Computed values

YTi2Rh3 (P4/mmm) by HISS+SOC (remark: doubtful) -> DOS within ~0.2 eV of EF 0.218 states/eV per atom
SrScGa (P4/nmm) by DFT (LDA) -> DOS within ~0.2 eV of EF 0.504 states/eV per atom
La2Ni2GaAs (P-6m2) by hybrid DFT (HSE06) -> DOS within ~0.2 eV of EF 0.534 states/eV per atom
Si2CGe (Fmm2), -2.4% uniaxial strain along [001], other dimensions held by GFN1-xTB (tight binding) -> DOS within ~0.2 eV of EF 0.080 states/eV per atom, ΔE vs. the undeformed cell 5.331 meV per atom, uniaxial stress (+ tensile, − compressive) -4.042 GPa
MgTiPdIn (P4mm) by AM05 -> DOS within ~0.2 eV of EF 0.879 states/eV per atom
HfTiPt2W2 (Imm2), on the lattice of HfTiNi2W2 by DFT-PBEsol -> DOS within ~0.2 eV of EF 0.901 states/eV per atom
ordered W0.75Mo0.25 (P4/nmm) by DFT (r2SCAN) (remark: doubtful) -> DOS within ~0.2 eV of EF 0.414 states/eV per atom
Pt2Al3 (R-3m) by optB88-vdW (remark: doubtful) -> DOS within ~0.2 eV of EF 0.325 states/eV per atom